Calculated properties

| formula | system | functional | N 2p character of the orbital vacated on vertical ionization [%] | Cl 3p character of the orbital vacated on vertical ionization [%] | F 2p character of the orbital vacated on vertical ionization [%] | r_rms (ionized orbital, vertical ionization) [Å] |
|---|---|---|---|---|---|---|
| gaseous NFCl | name: chlorofluoronitrogen | ωB97M-V//ωB97X-D3(BJ) | 60 | 26 | 12 | 1.3 |